{"compound": "amorphous indium-zinc oxide (2:1 In:Zn)", "system": "O atom (bonded to 2 In and 1 Zn; to 2 In and 2 Zn without the defect; 3.03 Å from the defect) at an O vacancy (charge 0; the missing O was bonded to 3 In and 1 Zn; nearest metals In at 1.2 Å, In at 2.2 Å, In at 2.4 Å, Zn at 2.6 Å and In at 3.6 Å)", "method": "HSE06 on r²SCAN geometries", "remark": "such values missed their lab check; a learned potential made the glass; it may ionize in a larger cell", "¹⁷O C_Q [MHz]": 5.21}
{"compound": "bare MgO(100)", "system": "ligand transfer O* + CH3COCl → O-CO(CH3)* + Cl*, which hands Cl to a top Mg atom (originally bonded to 5 O), 1.41 nm² cell", "method": "r²SCAN+rVV10", "remark": "not checked against measurements", "adsorption energy before reaction (negative if bound) [eV]": -0.56, "ΔE_rxn (separated reactants → product) [eV]": -1.48}
{"compound": "surface-hydroxylated m-ZrO2(001) (7.5 OH_br/nm²)", "system": "surface Zr atom (bonded to 6 O, and to N of the adsorbate; 1.0 Å below the adsorbate-free surface's top heavy atom) beside the adsorbed product of the step O-H* + Hf(NMe2)4 → O-Hf(NMe2)3* + HNMe2, coverage 0.93 per nm²", "method": "HSE06 ΔSCF on r²SCAN+rVV10 geometries", "remark": "its lab check passed, but had no case like this; the product may have lower forms; less sure for a transition metal in a compound", "Zr 3d5/2 CLS relative to the substrate component [eV]": -0.13}
{"compound": "a single Mg adatom on Ag(111)", "method": "GGA-PBEsol", "remark": "the same calculation in r2SCAN+rVV10 missed its lab check on metal adatoms", "adsorption energy referenced to the isolated gas-phase atom (negative if bound) [eV]": -1.622}
{"compound": "H-transfer step from adsorbed CH3C(CH2)O to the W(110) surface, CH3C(CH2)O* → CH3C(CH)O* + H*", "method": "harmonic transition-state theory on RPBE//rev-vdW-DF2", "log10 of the forward rate constant in s⁻¹ at 200 °C": 9.6, "log10 of the forward rate constant in s⁻¹ at 300 °C": 10.2, "log10 of the forward rate constant in s⁻¹ at 400 °C": 10.7, "lg(k_rev/s⁻¹) at 300 °C, site-normalised, unit coverages": 4.3}
{"compound": "corundum (Al2O3)", "system": "Zr_Al–H_i, charge -2, spin 1, about C3 symmetry, nucleus: Zr with 1 H at 1.78 Å and 6 O at 2.15 to 2.26 Å, part of the defect and with the most spin", "method": "r²SCAN on HSE06 geometries", "spin-up minus spin-down electron count in the atom's Voronoi cell [electrons]": 1.202}
{"compound": "amorphous SiO2 with 1.4 free OH per nm²", "system": "ligand transfer O* + TaF5 → O-TaF4* + F*, which hands F to a top Si atom (originally bonded to 4 O), 1.45 nm² cell", "method": "transition-state theory on HSE06-D3(BJ)//r²SCAN+rVV10", "remark": "not checked against measurements; a higher saddle may lie on the way; a lower path may exist; one patch of a glass that a learned potential made; the barrier may be largely the molecule's release from another site; the site is in a strained three-membered ring; the surface is metastable, as it has a lower form", "log10 r (r in s⁻¹ per free site) from the gas phase at 1 Torr, 250 °C": 0.5, "log10 r (r in s⁻¹ per free site) from the gas phase at 1 Torr, 350 °C": 0.3, "log10 of the rate constant (s⁻¹) from the adsorbed state at 150 °C": -1.8, "log10 of the rate constant (s⁻¹) from the adsorbed state at 250 °C": 0.8, "log10 of the rate constant (s⁻¹) from the adsorbed state at 350 °C": 2.6}
{"compound": "Sb-for-Si substitution at the coincidence interface of Ta-terminated TaN(0001) (WC structure type) on Pnma NiSi(010)", "system": "one solute atom per 1.42 nm², matched at 5:19 surface cells, rotated by 7.4°, TaN strained by 3.5% and -3%", "method": "r²SCAN", "remark": "not checked against measurements; an idealized interface, with no sites tried inside the TaN; the host has moments that may be an artifact; the conductor would break within itself first", "E_seg^FS, substitutional solute from bulk NiSi to the NiSi fracture surface (negative = bound) [eV]": -2.23}
{"compound": "a-InGaZnO (In:Ga:Zn = 1:3:6)", "system": "hydroxyl's O at interstitial H (charge +1)", "method": "LAK on r²SCAN geometries", "remark": "such values missed their lab check; a learned potential made the glass; some sites aren't minima in HSE06; some sites include a lasting rearrangement of the glass", "mean abs(C_Q) of ¹⁷O over 31 sites [MHz]": 5.53, "¹⁷O C_Q magnitude (min of 31 sites) [MHz]": 3.03, "maximum magnitude of the ¹⁷O quadrupolar coupling constant C_Q over 31 sites [MHz]": 7.47, "standard deviation (1σ) of the magnitude of the ¹⁷O quadrupolar coupling constant C_Q over 31 sites [MHz]": 1.18, "mean magnitude of the ¹⁷O quadrupolar coupling constant C_Q over the 7 sites coordinated by 1 Ga and 1 Zn [MHz]": 6.19, "mean magnitude of the ¹⁷O quadrupolar coupling constant C_Q over the 3 sites coordinated by 1 Ga and 2 Zn [MHz]": 5.71}
{"compound": "ZrSiO4", "space_group": "I41/amd", "system": "P on Si's site next to a vacancy of O, charge 0, spin 1/2, about Cs symmetry, nucleus: Zr with 7 O at 2.12 to 2.28 Å, 3.67 Å from the atom with the most spin", "method": "HSE", "remark": "hardly checked against measurements for such a metal; the orbital term is left out, and may be large; the isotropic part lacks core polarization", "Zr-91 spin-dipolar hyperfine constant A_dip (A∥ = A_iso + 2A_dip) [MHz]": 6.00}
{"compound": "interstitial O in non-crystalline In-Ga oxide of metal ratio In:Ga = 3:1", "system": "mean over sites", "method": "HISS", "remark": "a learned potential made the glass; not checked against measurements; it may sooner change its charge at some sites; a lower hop is often missed", "lowest single-hop barrier (charge -2, the spare oxide ion moves on) [eV]": 1.02}
{"compound": "the reaction Ru(acac)2* + H* → Ru(acac)* + Hacac* on Al/Ru-terminated RuAl(110)", "system": "Hacac: acetylacetone (enol), acac: acetylacetonate", "method": "optB88-vdW//rev-vdW-DF2", "remark": "the same calculation in rev-vdW-DF2 missed its lab check; the saddle is only one stage's, and another may be higher; DFT didn't follow the whole path", "reaction barrier referenced to the separately adsorbed reactants [eV]": 2.24}
{"compound": "HfZrO4", "space_group": "Pc", "system": "Al on Hf's site next to interstitial H, polar orthorhombic phase, Hf and Zr in alternate (001) planes, charge +1, spin 1/2, about C1 symmetry, nucleus: Hf with 7 O at 2.08 to 2.22 Å, 2.13 Å from the atom with the most spin", "method": "DD-PBE0 on HSE06 geometries", "remark": "a lower, rearranged state exists", "spin-up minus spin-down electron count in the atom's Voronoi cell [electrons]": -0.014}
{"compound": "[Ce(C4H5NO4)(H2O)6]+ in water", "system": "tricapped trigonal prismatic, doublet, ligand bound by 1 amine N and 2 carboxyl O; ligand, in any protonation state: L-aspartate", "method": "B3LYP-D4/C-PCM with no outer waters", "shortest cerium–carboxyl oxygen bond length [Å]": 2.419, "longest Ce–O(carboxyl) bond length [Å]": 2.457, "d(Ce–N_amine) [Å]": 2.637, "r_min(Ce–O_water) [Å]": 2.612, "maximum Ce–O distance to coordinated water [Å]": 2.675}
{"compound": "gas-phase abstraction Cu(P(CH3)3)(acac) + CH3 → Cu(CH3C(O)CHC(CH2)O)(P(CH3)3) + CH4", "system": "acac: acetylacetonate", "method": "transition-state theory with Eckart tunneling on ωB97M-V//ωB97X-D3(BJ)", "remark": "not checked against measurements", "log₁₀ of the rate coefficient in cm³ molecule⁻¹ s⁻¹ at 100 °C in the high-pressure limit": -18.3, "log₁₀ of the rate coefficient in cm³ molecule⁻¹ s⁻¹ at 200 °C in the high-pressure limit": -17.4, "log₁₀ of the rate coefficient in cm³ molecule⁻¹ s⁻¹ at 300 °C in the high-pressure limit": -16.6, "log₁₀ of the rate coefficient in cm³ molecule⁻¹ s⁻¹ at 400 °C in the high-pressure limit": -16.1}
{"compound": "Sb2Te3", "system": "Te primary knock-on atom (PKA), tetradymite structure, bonded to 3 Sb, 140-atom cell at 0 K, at r2SCAN+rVV10's lattice, kicked about 3° off the line of one of its bonds, towards that neighbour, 3° from pointing at a bonded neighbour, 53° from the c axis, on a line that passes 0.2 Å from the Sb atom 3.0 Å ahead", "method": "r²SCAN molecular dynamics", "max. PKA displacement (E_PKA = 6.91 eV) [Å]": 1.05, "max. PKA displacement (E_PKA = 11.9 eV) [Å]": 1.22, "max. PKA displacement (E_PKA = 17.2 eV) [Å]": 1.34, "max. PKA displacement (E_PKA = 20.6 eV) [Å]": 1.41, "max. PKA displacement (E_PKA = 24.8 eV) [Å]": 1.47, "max. PKA displacement (E_PKA = 29.7 eV) [Å]": 1.53}
{"compound": "fluorinated rutile SnO2(110), with 4.7 terminal F and 4.7 bridging F per nm²", "system": "recoil ejection of F from the surface, kick along the outward normal to the F atom, which has 1 F-Sn bond to the surface and is outermost, 1.29 nm² cell at 0 K, one trajectory after a recoil of 4.687 eV", "method": "r²SCAN molecular dynamics", "pull-back force on F at 8.31 fs [eV/Å]": 3.72, "pull-back force on F at 19.38 fs [eV/Å]": 2.49, "pull-back force on F at 35.59 fs [eV/Å]": 1.01, "pull-back force on F at 56.59 fs [eV/Å]": 0.37}
{"compound": "bare Cu(100) surface", "system": "recoil ejection of Cu from the surface, kick 50° from the outward normal at a random open azimuth to the Cu atom, which has 8 Cu-Cu bonds to the surface and is outermost, 1.01 nm² cell at 0 K, one trajectory after a recoil of 8.799 eV", "method": "r²SCAN molecular dynamics", "remark": "may be off, as the trajectory didn't conserve energy well", "potential energy change at 15.43 fs [eV]": 0.95, "potential energy change at 32.56 fs [eV]": 1.65, "potential energy change at 46.33 fs [eV]": 1.83, "potential energy change at 62.44 fs [eV]": 2.49, "potential energy change at 81.45 fs [eV]": 3.10, "potential energy change at 101.61 fs [eV]": 3.72}
{"compound": "pseudomorphic Al0.25Ga0.75N on GaN(0001)", "system": "N atom (bonded to 3 Ga at 1.86 to 2.02 Å and 1 Al at 1.91 Å; 3.2 Å from the defect's centre; 6.0 Å into the Al0.25Ga0.75N from the interface at the Ga face (0001) of GaN) at an N vacancy (charge +3; 6.1 Å into the Al0.25Ga0.75N from the interface at the Ga face (0001) of GaN) in a stack", "method": "HSE", "remark": "one small model of the interface; the alloy is an ordered stand-in", "q_N (IAO, ground state) [e]": -0.89}
{"compound": "β-Si3N4", "space_group": "P6_3/m", "system": "B_Si–Si_N, on the N site with 3 Si neighbours at a mean 1.74 Å, net spin 1 μB at charge -1 and 0 μB at charge -2, in a metastable form at charge -1", "method": "HSE", "remark": "one charge is never the lowest (negative U); the same atoms are lower as another defect; from an extrapolated curve; such barriers missed their lab check, and real ones can be far lower", "hole capture barrier E_b (classical, CCD, initial charge state q = -2) [eV]": 2.04}
{"compound": "HfSiO4", "space_group": "I41/amd", "system": "vanadium (V, which isn't a vacancy) on Si's site", "method": "r²SCAN", "Q_Bader(V), q = +1 [e]": 2.28, "Q_Bader(V), q = 0 [e]": 2.10, "Q_Bader(V), q = -1 [e]": 1.85, "Q_Bader(V), q = -2 [e]": 1.51}
{"compound": "InGaZnO4 (R3m) with B on 11.1% of the Zn sites (1.4×10²¹ cm⁻³)", "system": "crystal with Ga and Zn in separate layers, periodic array of neutral dopants, at the undoped r2SCAN lattice, site symmetry m, no spin-orbit coupling", "method": "LAK on r²SCAN geometries", "remark": "not checked against measurements; another form is close in energy, and other methods may prefer it", "E_F − E_CBM of the pure host at equal electron concentration with a homogeneous compensating background charge [eV]": 1.312}
{"compound": "an As dangling bond (backed by one Al, one Ga and one In) with added Br near the interface of Al2O3 on As-terminated In0.5Ga0.5As(001)", "system": "0.8 Å into the In0.5Ga0.5As from interface 2, the lower As-terminated (001) face of In0.5Ga0.5As against Al2O3", "method": "HISS", "remark": "one site in one model; one charge is only metastable; a lower structure may be missing; the passivant also bonds to other atoms; the passivant doesn't stay bonded at the defect; the defect moves or rebonds away from this site; a nearby site is lower; a lower state of another sort isn't counted; the same calculation in HSE06 missed its lab check", "E_t − E_v (0/-1), In0.5Ga0.5As [eV]": -0.56}
{"compound": "initially clean hexagonal La2O3(0001) slab in which 3.3 O nm⁻² have each been replaced by 2 F", "system": "1.20 nm² cell", "method": "HSE06//r²SCAN+rVV10", "remark": "a rebuilt layer, which a real surface needn't reach", "highest occupied energy level in the top half of the slab with respect to vacuum [eV]": -6.01, "vacuum-referenced CBM projected on the upper half of the slab [eV]": -1.35}